| Formula | Space group | Case | Method | Remark | Result |
|---|---|---|---|---|---|
| TaAl | No. 123 | - | SCAN | - | density of electronic states g(E) within roughly 0.2 eV on either side of the Fermi level 0.333 states/eV per atom; mean Fermi speed 6.465 10⁵ m/s |
| L10 PtZn | P4/mmm | - | DFT-PBE | - | density of electronic states g(E) within roughly 0.2 eV on either side of the Fermi level 0.226 states/eV per atom; mean Fermi speed 11.34 10⁵ m/s |
| Ti₄C₃N | No. 166 | (112̄0) face, 7.6 Å film | DFT-PBE | - | density of electronic states g(E) within roughly 0.2 eV on either side of the Fermi level 0.329 states/eV per atom |
| NiRu | No. 123 | - | DFT-PBEsol | - | density of electronic states g(E) within roughly 0.2 eV on either side of the Fermi level 1.345 states/eV per atom; mean Fermi speed 3.813 10⁵ m/s |
| Ru₃Sb | No. 221 | - | DFT-PBEsol | - | density of electronic states g(E) within roughly 0.2 eV on either side of the Fermi level 1.682 states/eV per atom |
| MnP-type NiGe | - | - | PW91 | - | density of electronic states g(E) within roughly 0.2 eV on either side of the Fermi level 0.295 states/eV per atom |
| ZrWN₂ | No. 187 | (112̄0) face, 5.5 Å film | DFT-PBE | - | density of electronic states g(E) within roughly 0.2 eV on either side of the Fermi level 0.215 states/eV per atom |
| hexagonal close-packed Y | - | (101̄1) face, 13.6 Å film | DFT-PBEsol | - | density of electronic states g(E) within roughly 0.2 eV on either side of the Fermi level 2.136 states/eV per atom |
| CsCl-type LiAg | No. 221 | (110) face, 13.5 Å film | revPBE | - | density of electronic states g(E) within roughly 0.2 eV on either side of the Fermi level 0.318 states/eV per atom |
| VNbN₂ | No. 156 | - | DFT-PBE | - | density of electronic states g(E) within roughly 0.2 eV on either side of the Fermi level 0.556 states/eV per atom; mean Fermi speed 2.642 10⁵ m/s |
| AuIn2Sn2 | C2/m | - | DFT-PBE | - | density of electronic states g(E) within roughly 0.2 eV on either side of the Fermi level 0.438 states/eV per atom |
| ordered Ta₀.₅Nb₀.₅B | No. 38 | (010) face, 6.5 Å film | DFT-PBEsol | - | density of electronic states g(E) within roughly 0.2 eV on either side of the Fermi level 0.660 states/eV per atom |
| B2 HfCo | No. 221 | - | DFT-PBE | not the ground state; doubtful | density of electronic states g(E) within roughly 0.2 eV on either side of the Fermi level 0.863 states/eV per atom; spin polarization P close to the Fermi level -1.60 %; largest local magnetic moment (spin contribution) 0.925 μ_B |
| TaWMo₃ | No. 8 | (010) face, 4.5 Å film | DFT-r2SCAN | - | density of electronic states g(E) within roughly 0.2 eV on either side of the Fermi level 1.052 states/eV per atom |
| TiN | - | - | DFT-PBEsol | - | density of electronic states g(E) within roughly 0.2 eV on either side of the Fermi level 0.403 states/eV per atom; mean Fermi speed 7.320 10⁵ m/s |
| Fe2Si | P-3m1 | (10-10) surface, 13.6 Å film | DFT-PBE | - | density of electronic states g(E) within roughly 0.2 eV on either side of the Fermi level 0.664 states/eV per atom; spin polarization P close to the Fermi level 8.98 %; largest local magnetic moment (spin contribution) 2.541 μ_B |